First-principles data

Within ωB97M-V/C-PCM//B3LYP-D4, the cleavage of the Ga–P bond by H3PO4 in water for the Ga(OH)2(H2O)-PH2 cluster model of GaP (no explicit water beyond the model, etchant concentration 1 mol·L⁻¹, initial binding of the new group at the metal) (remark: this method missed its lab check; no saddle was found, so a constrained structure stands in for it; in ωB97M-V/SMD it lies below a neighboring minimum, so is no barrier from that side; includes the metal's uptake of water; the metal may hold too few waters) is found to have a Gibbs energy ΔG of the Ga–P bond-breaking transition state TS3 at 25 °C referenced to infinitely separated reactants of -23.1 kJ mol⁻¹.
Within ωB97M-V/C-PCM//B3LYP-D4, the cleavage of the Si-N bond in Si(NH2)2(OH)-NHSiH3 (a Si3N4 model cluster) by aqueous F⁻ (6 extra explicit H2O, [etchant] = 1 M, associative pathway) (remark: this method missed its lab check; in ωB97M-V/SMD it lies below a neighboring minimum, so is no barrier from that side) is found to have a relative Gibbs energy of TS3 (Si-N scission and H transfer, 25 °C, separated reactants = 0) of 46.8 kJ mol⁻¹.
Within PBE0-D3(BJ)/SMD//B3LYP-D4, the aqueous cleavage of the Ge-Si bond of GeH2F-SiH3 (a cluster model of SiGe) by HF2⁻ (3 further explicit waters, etchant at 1 mol/L, associative path) (remark: this method missed its lab check; in ωB97M-V/SMD it lies below a neighboring minimum, so is no barrier from that side) is found to have a ΔG of TS3 vs. separated reactants (Ge-F bond forming, 2 H transfers, 25 °C) of 147.4 kJ mol⁻¹.
the cleavage of the Ga–As bond by HCl in water for the Ga(OH)2(H2O)-AsH2 cluster model of GaAs (via initial addition of the incoming ligand to the metal, 1 M etchant as a preformed complex, 3 added explicit waters) was studied in ωB97M-V/C-PCM//B3LYP-D4 (remark: this method missed its lab check; in ωB97M-V/SMD it lies below a neighboring minimum, so is no barrier from that side; includes the metal's uptake of water; the metal may hold too few waters), where its Gibbs energy ΔG of the Ga–As bond-breaking transition state TS3 at 25 °C referenced to infinitely separated reactants equals -27.6 kJ mol⁻¹.
the water-induced splitting of the Si–N linkage of SiF3-NHSiH3 (a molecular model of silicon nitride) in aqueous media (associative mechanism, in pure water, 6 extra water molecules treated explicitly) was studied in r2SCAN-D4/SMD//B3LYP-D4 (remark: this method missed its lab check; no saddle was found, so a constrained structure stands in for it), where its Gibbs energy ΔG of the Si–N bond-breaking transition state TS3 at 25 °C referenced to infinitely separated reactants equals -15.2 kJ mol⁻¹.
the breaking of the Zr-O bond by H3PO4(aq) in zirconium silicate modeled as the cluster Zr(OH)3-OSi(OH)3 (explicit solvation by 3 further H2O, 1 mol dm⁻³ etchant, mechanism in which the metal first coordinates the new ligand) was studied in ωB97M-V/C-PCM//B3LYP-D4 (remark: this method missed its lab check; includes the metal's uptake of water; the metal may hold too few waters; forms with a further bridge, which can be much lower, were left out), where its Gibbs energy ΔG of the Zr–O bond-breaking transition state TS3 at 25 °C referenced to infinitely separated reactants equals -41.5 kJ mol⁻¹ and its Gibbs free energy change from the separated reactants to the product complex at 25 °C equals -86.4 kJ mol⁻¹.
Within PBE0-D3(BJ)/SMD//B3LYP-D4, the aqueous cleavage of the Si-O bond of Si(OH)2F-OSi(OH)3 (a cluster model of SiO2) by acid hydrolysis with H3O⁺ (2 further explicit waters, etchant at 1 mol/L, associative path) (remark: this method missed its lab check; in ωB97M-V/SMD it lies below a neighboring minimum, so is no barrier from that side; probably too high, as the hydronium must stay beside the bond) is found to have a relative Gibbs energy of TS3 (Si-O scission and H transfer, 25 °C, separated reactants = 0) of 77.7 kJ mol⁻¹.
wet-chemical cleavage of Si(OSiH3)(SiH3)2-H at the Si-H bond by OH⁻ together with N(CH3)4⁺ in aqueous medium, as a model of native oxide on Si (associative route in 1 M pre-associated etchant with 3 extra explicit solvent waters) was studied in PBE0-D3(BJ)/SMD//B3LYP-D4 (remark: this method missed its lab check; in ωB97M-V/SMD it lies below a neighboring minimum, so is no barrier from that side), where its Gibbs free energy of TS3 (H transfer) relative to the separated reactants at 25 °C equals 13.9 kJ mol⁻¹.